Calculated properties

formula  symmetry  system  theory  remark  result
interstitial O in a stack of amorphous SiO2 between Ru(0001) electrodes with 1.1 more O per nm²  -  3.5 Å inside the electrode from interface 1, 10.5×10¹³ per cm²  r2SCAN meta-GGA  one site in one model; only its sign was checked against measurements  change in n-type Schottky barrier height, ΔSBH_n (positive with rising EWF) -0.08 eV
bixbyite indium oxide  -  Mg_In, charge +1, spin 1, on the In site with 6 O at a mean 2.19 Å, about C1 symmetry, nucleus: In with 5 O at 2.08 to 2.20 Å, 2.53 Å from the atom with the most spin  DD-PBE0 on HSE06 geometries  a lower, rearranged state exists; the isotropic part lacks core polarization  indium-115 isotropic HFC constant -129 MHz; ¹¹⁵In dipolar hyperfine coupling T (A∥ = A_iso + 2T) 1.33 MHz
the gas-phase dissociation TaMe → Ta + CH3  -  -  r2SCAN-D4//ωB97X-D3(BJ)  not checked against measurements; an atom's spin-orbit lowering may be too small  bond dissociation energy at 0 K 2.49 eV
surface dissociation step AlH(CH3)* + * → Al(CH3)* + H* on Al/Co-terminated CoAl(110)  -  -  r2SCAN+rVV10//rev-vdW-DF2  this method puts whole depositions too far uphill; the slab's lower magnetic state isn't used  reaction energy relative to isolated adsorbed species, without coadsorbate interactions -0.09 eV
bare CoSi2(111), ending in a Si-Co-Si trilayer  -  Cl atom (bonded to Mo, and to Si of the surface) of intact adsorbed MoO2Cl2, coverage 0.91 per nm²  RPBE ΔSCF on r2SCAN+rVV10 geometries  its lab check passed, but had no case like this; partly dissociated, with a bond stretched by over 18%  Cl 2p3/2 core-level binding energy relative to E_F (calibrated against one experimental peak) 198.43 eV
H3O⁺-assisted Si–O bond scission by HF in the titanium silicate cluster Si(OH)3-OTi(OH)3 in water  -  associative mechanism, 3 additional explicit waters, preformed etchant complex at 1 mol/L  LC-ωPBE-D3(BJ)/SMD//B3LYP-D4  this method missed its lab check; the change with temperature is unreliable; the metal has fewer neighbors than in many solids, so may react far more easily than its film; the metal may hold too few waters; forms with a further bridge, which can be much lower, were left out  log10 of the pseudo-first-order Eyring rate constant per bond in s⁻¹ at 80 °C and 1 mol/L preassociated etchant 4.3
dissociation step *Al(CH3)3Br → *Al(CH3)2Br + *CH3 on the (111) facet of Al3Sc terminated by both Al and Sc  -  -  r2SCAN+rVV10//rev-vdW-DF2  this method puts whole depositions too far uphill; an adsorbate has partly split  reaction energy relative to isolated adsorbed species, without coadsorbate interactions -0.58 eV
the aqueous cleavage of the Si-Si bond of Si(SiH3)(CH3)(OH)-SiH3 (a cluster model of silicon with carbon) by HF2⁻  -  3 further explicit waters, etchant at 1 mol/L, associative path  DLPNO-CCSD(T)/CBS//B3LYP-D4 plus ωB97M-V/SMD solvation  this method missed its lab check  G(product complex) − G(separated reactants) at 25 °C -100.1 kJ mol⁻¹
SiO2(101) (α-cristobalite, 4.9 single silanols/nm²)  -  band of the Mo-O stretch of O bonded to Mo and Si (mixed with the Si-O stretch of O bonded to Mo and Si; one mode per cell) at the reacting site before the step O-MoCl4* + H2O → O-MoCl3(OH)* + HCl (earlier: MoCl5 binds at O-H and loses Cl as HCl), 1.6 nm² surface cell  r2SCAN+rVV10  such values missed their lab check in r2SCAN+rVV10  harmonic frequency 958 1/cm
surface reaction CH2CO* → CH2C* + O* on the Si-terminated IrSi(011) surface (axes b < a < c)  -  -  harmonic transition-state theory on r2SCAN+rVV10//rev-vdW-DF2  the same calculation in rev-vdW-DF2 missed its lab check on barriers  decadic logarithm of the forward rate coefficient in s⁻¹ at 200 °C -3.0; decadic logarithm of the forward rate coefficient in s⁻¹ at 300 °C -0.2; decadic logarithm of the forward rate coefficient in s⁻¹ at 400 °C 1.9; common logarithm of the rate constant of the back reaction in s⁻¹ per site, at 300 °C and unit coverages 8.5; log10 of the reactive sticking probability at 300 °C 0.0
wurtzite AlN with Zn on 16.7% of the cation sites and Ti on 16.7% of the cation sites  -  (0001) film at +1% biaxial strain, one quasi-random Al32Zn8Ti8N48 cell, single domain  DFT-LDA  not checked against measurements  stiffness matrix element C11 325 GPa; stiffness matrix element C12 140 GPa; stiffness matrix element C13 127 GPa; stiffness matrix element C33 254 GPa; stiffness matrix element C44 96 GPa
Ni/Si-terminated NiSi(111) bearing a Me-amd adlayer  -  1.16 nm² cell, Me-amd: N,N'-dimethylacetamidinate  optB88-vdW//rev-vdW-DF2  not checked against measurements  average formation energy per adsorbate at a coverage of 0.9 nm⁻², relative to gas-phase CH4, NH3 and H2 2.26 eV; average formation energy per adsorbate at a coverage of 1.7 nm⁻², relative to gas-phase CH4, NH3 and H2 2.40 eV; average formation energy per adsorbate at a coverage of 2.6 nm⁻², relative to gas-phase CH4, NH3 and H2 2.44 eV; average formation energy per adsorbate at a coverage of 3.5 nm⁻², relative to gas-phase CH4, NH3 and H2 2.83 eV
elementary step CC(O)O* + * → CO2* + C* on Ru(10-15)  -  -  optB88-vdW//rev-vdW-DF2  not checked against measurements  reaction energy relative to isolated adsorbed species, without coadsorbate interactions 0.14 eV
the gas-phase oxidative addition WCp2 + NH3 → WH(NH2)Cp2  -  -  ωB97X-D3(BJ)  -  net charge on the W atom in reactant 1 by Hirshfeld partitioning 0.20 e; second reactant's reacting N–H bond length 1.01 Å; Mayer bond index for the N-H bond that reacts in the second reactant 1.00; charge on the nitrogen centre in the second reactant by Hirshfeld partitioning -0.33 e
monoclinic hafnium oxide  -  S_O–H_i center, charge +1, on the O site with 3 Hf at 2.04 to 2.14 Å, atom: S with 5 Hf at 2.37 to 3.20 Å and 8 O at 2.67 to 3.02 Å, part of the defect  r2SCAN ΔSCF  such values missed their lab check, which had only other elements  S 2p BE shift referenced to the sulfur-on-oxygen defect with charge 0 0.31 eV; initial-state S 2p binding-energy shift with respect to the S_O defect with charge 0 0.32 eV; final-state component of the S 2p CLS (vs. S_O with q = 0) -0.01 eV
a-SiCN:H (21 at.% H, Si46N32C26H28)  -  one CH4 molecule, lowest-energy interstitial site of one cell, centre 2.3 Å from the nearest pristine host atom, shortest nonbonded contact H···H 1.98 Å  rev-vdW-DF2 on r2SCAN+rVV10 geometries  not checked against measurements; the glass is a bond-switching model; for the intact gas, which may also react with the glass  E_sol (vs. free gas, < 0 if bound) -0.07 eV
La,Gd-codoped polar orthorhombic (Pca2_1) HfO2 with La on 3.12% and Gd on 3.12% of the cation sites and compensating vacancies on 1.56% of the O sites  -  no applied stress, random alloy modelled by one Hf30LaGdO63 SQS, single-domain, axis convention: 1 the longest axis, 3 parallel to P on the fluorite-referenced branch  DFT (PBEsol)  not checked against measurements  stiffness matrix element C11 367 GPa; stiffness matrix element C22 365 GPa; stiffness matrix element C33 364 GPa; stiffness matrix element C23 121 GPa; stiffness matrix element C13 113 GPa; stiffness matrix element C12 143 GPa
MoOI adspecies on the Si termination of Mo3Si(110)  -  -  RPBE//rev-vdW-DF2  the same calculation in rev-vdW-DF2 missed its lab check  binding energy to the surface (negative if bound) -4.00 eV; formation energy w.r.t. Mo(s) + HI(g) + H2O(g) + H2(g) -1.29 eV
CHCHO(ads) on Mo(111)  -  -  RPBE//rev-vdW-DF2  the same calculation in rev-vdW-DF2 missed its lab check  reaction energy to form it from the gases CH4, H2O and H2 1.86 eV
a-InGaZnO4 at a low density of 5.24 g/cm³  -  O atom (bonded to 2 In and 1 Zn; 3.41 Å from the defect) at an O vacancy holding two H (charge +2; as one H on metal and a hydroxyl; the missing O was bonded to 2 In and 2 Zn; nearest metals Zn at 1.9 Å, Zn at 2.0 Å, In at 2.3 Å, In at 2.7 Å and Ga at 3.5 Å)  LAK on r2SCAN geometries  such values missed their lab check; a learned potential made the glass  oxygen-17 quadrupolar coupling C_Q 5.77 MHz
wurtzite AlN  P63mc  interstitial Ni, charge +2, 2 unpaired electrons, no free-carrier scattering, 1e20 defects/cm³, averaged over directions  HSE06 (partly with r2SCAN force constants) + T-matrix and Boltzmann transport  the same calculation in r2SCAN missed its lab check on dopants that give free carriers; the defect's scattering is probably a little low; leaves out scattering by the defect's spin or reorientation  κ_L (300 K, boundary MFP 20 nm) 26.7 W/(m·K); κ_L (300 K, boundary MFP 100 nm) 53.5 W/(m·K); κ_L (300 K, boundary MFP 1000 nm) 92.3 W/(m·K)
amorphous In-Ga-Zn oxide (In:Ga:Zn = 4:2:3)  -  Zn atom (neighbours O at 1.80, 1.87 and 1.97 Å; nearest metal In at 2.99 Å), defect-free, quenched sample 1  r2SCAN meta-GGA  not checked against measurements; a learned potential made the glass  initial-state zinc 1s core-electron binding energy minus its mean value in the film without defects 0.86 eV
the product complex of the gas-phase ligand exchange In(CH3)3 + SiH2Cl2 → In(CH3)2Cl + SiH2ClCH3  -  singlet  ωB97X-D3(BJ)  -  r(In–C) of the scissile bond 4.14 Å; MBO of the In–C bond that breaks in the reaction 0.00; r(Si–Cl) of the scissile bond 3.57 Å; MBO of the Si–Cl bond that breaks in the reaction 0.03; indium–chlorine distance for the bond that the reaction forms 2.39 Å; Mayer bond index of the In-Cl bond that the reaction creates 0.82
silicon  -  Mg_Si, charge -1, spin 1/2, about C3v symmetry, nucleus: Si with 4 Si at 2.34 to 2.36 Å, 6.17 Å from the atom with the most spin, mean of 3 alike  PBEsol on HSE06 geometries  -  spin-up minus spin-down electron count in the atom's Voronoi cell 0.018 electrons
interstitial H in a non-crystalline In-Ga-Zn mixed oxide (In:Ga:Zn = 5:1:6 by moles of metal)  -  number of atoms: 162, sample index: 2, Fermi level: CBM, reference: ½H2  HSE06 (relaxed in HSE06)  a learned potential made the glass; not checked against measurements; includes a lasting rearrangement of the glass  minimum E_form over sites (q = -1, hydroxyl next to 2 trapped electrons) 0.10 eV
fragmentation of GeO into germanium and oxygen atoms in the vapor phase  -  -  B2GP-PLYP-D3(BJ)//ωB97X-D3(BJ)  not checked against measurements; an atom's spin-orbit lowering may be too small  bond dissociation energy at 0 K 6.79 eV
Mg in place of Al paired with O in place of N at the 180° domain wall on (10-10) in wurtzite AlN  -  the zigzag inversion boundary IDB*, charge 0, defect at (0.333, 0.667, 0) and (0.333, 0.667, -0.5) of the non-polar parent's cell, one defect per 93 Å² of wall, wall moving held flat  HSE06 on r2SCAN+rVV10 geometries  not checked against measurements  ΔE‡ of the domain-wall step through the defect, easier direction 3.025 eV; ΔE‡ of the domain-wall step through the defect, harder direction 3.194 eV; overall migration barrier of the domain wall past the defect in the easier direction 3.242 eV; overall energy barrier for the domain wall to pass the defect, harder direction 3.679 eV; pristine-wall migration barrier for the same area of wall 3.071 eV
amorphous Ta2O5 with a surface OH density of 4.7 nm⁻²  -  reaction O-H* + HfCl4 → O-HfCl3* + HCl (first ligand exchange), cell area 1.27 nm²  r2SCAN+rVV10  not checked against measurements; one patch of a glass that a learned potential made; other bonds change too  final-state energy with the by-product desorbed, referenced to the isolated reactants -1.52 eV; volatile by-product desorption energy 0.30 eV
atomic C adsorbed on Ni-terminated δ-Ni2Si(100) (axes b < a < c)  -  -  RPBE//rev-vdW-DF2  the same calculation in rev-vdW-DF2 missed its lab check  energy of formation from CH4(g) and H2(g) 2.81 eV
gaseous TeHMe  -  name: hydrido(methyl)tellurium  ωB97X-D3(BJ)  -  Te–H interatomic distance (central atom to ligand) 1.651 Å; Te–C separation 2.132 Å; C–Te–H angle 94 degrees
4H-SiC(0001), with one H on each top Si atom, after adsorbing 6.1 HF per nm²  -  reaction HF(g) → HF(surface, split or whole), 0.98 nm² supercell  RPBE//r2SCAN+rVV10  r2SCAN+rVV10 missed its lab check on metals; a rebuilt layer, which a real surface needn't reach; on the hexagonally stacked one of this polytype's two terraces  mean reaction energy between zero coverage and this coverage -0.62 eV; mean ΔE_rxn from 4.1 nm⁻² up to this coverage -0.50 eV
the gas-phase dissociative ionization e⁻ + MnH(CO)4 → Mn(CO)4 + H⁺ + 2 e⁻  -  -  B2GP-PLYP-D3(BJ)//ωB97X-D3(BJ)  not checked against measurements; a ground state's spin is unsure; spin-contaminated  0 K thermochemical threshold energy 16.60 eV